rearranged hydroxyl-terminated (OH) hexagonal La₂O₃(0001) slab in which F atoms replace 2.5 OH groups per nm², reaction OH(surface) + HF(g) → F(surface) + H2O(g), 1.20 nm² supercell; HSE06//r2SCAN+rVV10 (remark: not checked against measurements); mean reaction energy (from zero up to this coverage) -0.93 eV; mean reaction energy (from 0.8 per nm² up to this coverage) -0.92 eV
initially bare Ru(0001), after adsorbing 1.3 F per nm², reaction HF(g) → F(surface) + 1/2 H2(g), 0.76 nm² cell; rev-vdW-DF2//r2SCAN+rVV10 (remark: r2SCAN+rVV10 missed its lab check); mean reaction energy (from zero up to this coverage) -0.39 eV
Cl-covered Pd(110) at a coverage of 1.2 Cl atoms/nm², starting from the clean surface, reaction 1/2 Cl2(g) → Cl(surface), 0.86 nm² supercell; rev-vdW-DF2//r2SCAN+rVV10 (remark: r2SCAN+rVV10 missed its lab check; its electronic state is in doubt; r2SCAN+rVV10's magnetism here may be an artefact); mean reaction energy (from zero up to this coverage) -1.96 eV
N-covered Al(111) at a coverage of 1.2 N atoms/nm², starting from the clean surface, reaction NH3(g) → N(surface) + 3/2 H2(g), 0.83 nm² supercell; r2SCAN+rVV10 (remark: this method missed its lab check; a rebuilt layer, which a real surface needn't reach); mean reaction energy (from zero up to this coverage) -0.42 eV